Simulation summary

BEEF-vdW predicts that Al2Zr2Se3S3 [Pm] has a DOS within ~0.2 eV of EF of 0.385 states/eV per atom.

SOGGA predicts that rock-salt YSe (+0.8% strain applied along the [001] axis) has a DOS within ~0.2 eV of EF of 0.486 states/eV per atom, an average vF of 8.532 10⁵ m/s, a strain energy per atom of 0.903 meV/atom and a σ (uniaxial, tension positive) of 1.645 GPa.

r2SCAN meta-GGA gives Co2Au2CuSb [P-6m2] a DOS within ~0.2 eV of EF of 0.503 states/eV per atom, a spin polarisation near the Fermi level of -49.99 % and a maximum local spin moment of 1.863 μ_B.

r2SCAN-L predicts that CaRhCoP2 [I-4m2] has a DOS within ~0.2 eV of EF of 0.494 states/eV per atom, a spin polarisation near the Fermi level of 28.77 % and a maximum local spin moment of 0.866 μ_B.

DFT (PBEsol) gives HfGaIr2 [Fm-3m] (in the HfMnIr2 lattice) a DOS within ~0.2 eV of EF of 1.019 states/eV per atom, an average vF of 2.629 10⁵ m/s, a c11 of 79.12 GPa, a c12 of 317.2 GPa and a c44 of 74.10 GPa.

AM05 gives AgAu5Cu [Imm2] a DOS within ~0.2 eV of EF of 0.261 states/eV per atom.

r2SCAN meta-GGA gives VPd3 [P6_3/mmc] (+1.5% biaxial strain parallel to (0001), zero out-of-plane strain) a DOS within ~0.2 eV of EF of 0.775 states/eV per atom, a spin polarisation near the Fermi level of 60.62 % and a maximum local spin moment of 1.729 μ_B.

HISS gives Ti3SbO2 [P-3m1] (at 6 GPa) a DOS within ~0.2 eV of EF of 0.478 states/eV per atom.